| Formula | Symmetry | Functional | Result |
|---|---|---|---|
| Cs2InV2F7 | I4/mmm | r²SCAN+U shifted to the HSE06 gap | n(E ⊥ c) at 589 nm 1.73; RI at 589 nm (along c) 1.72 |
| CsPmMo2O8 | P-3m1 | r²SCAN shifted to the HSE06 gap | n(E ⊥ c) at 589 nm 1.78; RI at 589 nm (along c) 1.81 |
| Cs2RbGe2Cl7 | C2/m | r²SCAN+rVV10 shifted to the HSE06 gap | n(589 nm, E ⊥ ab) 2.05; real part of the refractive index for E ∥ a at 589 nm 2.09; n (E ∥ b, λ = 589 nm) 2.13 |
| monoclinic O₆PuRb₃Tl₂ | C2/m | r²SCAN shifted to the HSE06 gap | n(589 nm, E ⊥ ab) 2.14; real part of the refractive index for E ∥ a at 589 nm 2.24; n (E ∥ b, λ = 589 nm) 2.32 |
| orthorhombic CuInSSe | I2₁2₁2₁ | r²SCAN shifted to the HSE06 gap | real part of the refractive index for E ∥ a at 589 nm 3.01; n (E ∥ b, λ = 589 nm) 3.04; RI at 589 nm (along c) 2.95 |
| C2H8B2F6LiNO | Cmcm | r²SCAN+rVV10 shifted to the HSE06 gap | real part of the refractive index for E ∥ a at 589 nm 1.41; n (E ∥ b, λ = 589 nm) 1.42; RI at 589 nm (along c) 1.42 |
| orthorhombic GeMg₂N₄Si | Pmn2₁ | r²SCAN shifted to the HSE06 gap | real part of the refractive index for E ∥ a at 589 nm 2.11; n (E ∥ b, λ = 589 nm) 2.05; RI at 589 nm (along c) 2.08 |
| MnCr2NbO8 | Cmmm | r²SCAN+U shifted to the HSE06 gap | real part of the refractive index for E ∥ a at 589 nm 2.94; n (E ∥ b, λ = 589 nm) 2.53; RI at 589 nm (along c) 1.87 |
| monoclinic Cd₂Na₂O₃ | P2₁/c | r²SCAN shifted to the HSE06 gap | n (E ∥ b, λ = 589 nm) 2.08; n(589 nm, E ⊥ ab) 2.26; real part of the refractive index for E ∥ a at 589 nm 2.44 |
| triclinic O₁₄Pb₅Ti₅ | P1 | r²SCAN+U shifted to the HSE06 gap | RI at 589 nm (vibration direction 34° from a) 2.95; refractive index at 16° from [001] at a wavelength of 589 nm 2.96; refractive index for 589 nm light polarised at an angle of 35° to the b-axis 3.28 |
| CsTlCeF6 | P312 | r²SCAN shifted to the HSE06 gap | n(E ⊥ c) at 589 nm 1.57; RI at 589 nm (along c) 1.52 |
| orthorhombic CoO₄SnZn | Imma | r²SCAN+U shifted to the HSE06 gap | real part of the refractive index for E ∥ a at 589 nm 1.99; n (E ∥ b, λ = 589 nm) 2.04; RI at 589 nm (along c) 2.02 |
| Ca3Sc2NpN6 | C2/m | r²SCAN shifted to the HSE06 gap | n(589 nm, E ⊥ ab) 2.63; n (E ∥ b, λ = 589 nm) 2.81; real part of the refractive index for E ∥ a at 589 nm 2.82 |
| triclinic C₁₅H₂₄N₂O₄ | P1 | r²SCAN+rVV10 shifted to the HSE06 gap | refractive index at 44° from [001] at a wavelength of 589 nm 1.58; refractive index for 589 nm light polarised at an angle of 24° to the b-axis 1.72; RI at 589 nm (vibration direction 37° from a) 1.77 |
| monoclinic C₁₃H₉N₃O₅ | P2₁ | r²SCAN+rVV10 shifted to the HSE06 gap | RI at 589 nm (vibration direction 15° from a) 1.71; n (E ∥ b, λ = 589 nm) 2.13; refractive index at 15° from [001] at a wavelength of 589 nm 2.17 |
| Ag2Cr2PS6 | C2/m | r²SCAN shifted to the HSE06 gap | RI at 589 nm (vibration direction 35° from a) 3.27; refractive index at 35° from [001] at a wavelength of 589 nm 3.27; n (E ∥ b, λ = 589 nm) 4.03 |
| trigonal K₃Nb₂O₉U | P3̄m1 | r²SCAN+U shifted to the HSE06 gap | n(E ⊥ c) at 589 nm 2.22; RI at 589 nm (along c) 2.21 |
| hexagonal Al₃C₃Y | P6₃/mmc | r²SCAN shifted to the HSE06 gap | n(E ⊥ c) at 589 nm 3.47; RI at 589 nm (along c) 4.20 |
| triclinic C₁₀H₁₀F₃NO₇ | P1̄ | r²SCAN+rVV10 shifted to the HSE06 gap | refractive index for 589 nm light polarised at an angle of 29° to the b-axis 1.55; refractive index at 7° from [001] at a wavelength of 589 nm 1.60; RI at 589 nm (vibration direction 18° from a) 1.65 |
| monoclinic C₇H₁₃N₃O₅ | P2₁ | r²SCAN+rVV10 shifted to the HSE06 gap | n(589 nm, E ⊥ ab) 1.56; n (E ∥ b, λ = 589 nm) 1.61; real part of the refractive index for E ∥ a at 589 nm 1.76 |
| trigonal PaS₆SrU | P3̄1c | r²SCAN+rVV10 shifted to the HSE06 gap | n(E ⊥ c) at 589 nm 2.62; RI at 589 nm (along c) 2.34 |
| KMoCl5 | C2/c | r²SCAN+U+rVV10 shifted to the HSE06 gap | refractive index at 3° from [001] at a wavelength of 589 nm 1.94; n (E ∥ b, λ = 589 nm) 2.22; index of refraction at 589 nm approximately perpendicular to the bc-plane 2.23 |
| trigonal IKO₆Sn | P312 | r²SCAN shifted to the HSE06 gap | n(E ⊥ c) at 589 nm 1.77; RI at 589 nm (along c) 1.70 |
| tetragonal CrGaO₆Ru | P4₂nm | r²SCAN+U shifted to the HSE06 gap | n(E ⊥ c) at 589 nm 4.25; RI at 589 nm (along c) 3.54 |
| Na2LaInF8 | Pmmm | r²SCAN shifted to the HSE06 gap | real part of the refractive index for E ∥ a at 589 nm 1.51; n (E ∥ b, λ = 589 nm) 1.49; RI at 589 nm (along c) 1.50 |
| orthorhombic Na₂S₅ | Pba2 | r²SCAN shifted to the HSE06 gap | real part of the refractive index for E ∥ a at 589 nm 2.47; n (E ∥ b, λ = 589 nm) 2.37; RI at 589 nm (along c) 2.03 |
| rhombohedral BiRb₄Se₈Sm₃ | R3̄m | r²SCAN+rVV10 shifted to the HSE06 gap | n(E ⊥ c) at 589 nm 2.67; RI at 589 nm (along c) 2.44 |
| orthorhombic BrClF₈Rb₂ | Immm | r²SCAN shifted to the HSE06 gap | real part of the refractive index for E ∥ a at 589 nm 1.40; n (E ∥ b, λ = 589 nm) 1.79; RI at 589 nm (along c) 1.81 |
| orthorhombic Fe₂LaO₈Sr₃ | Amm2 | r²SCAN+U shifted to the HSE06 gap | real part of the refractive index for E ∥ a at 589 nm 0.92; n (E ∥ b, λ = 589 nm) 0.89; RI at 589 nm (along c) 2.40 |
| Ba3LaRuIrO9 | P63mc | r²SCAN shifted to the HSE06 gap | n(E ⊥ c) at 589 nm 1.61; RI at 589 nm (along c) 1.77 |
| CeNiCl6 | P-31m | r²SCAN+U+rVV10 shifted to the HSE06 gap | n(E ⊥ c) at 589 nm 1.93; RI at 589 nm (along c) 2.17 |
| monoclinic CaLaO₆V₂ | Pm | r²SCAN+U shifted to the HSE06 gap | refractive index at 39° from [001] at a wavelength of 589 nm 2.88; RI at 589 nm (vibration direction 39° from a) 1.84; n (E ∥ b, λ = 589 nm) 2.47 |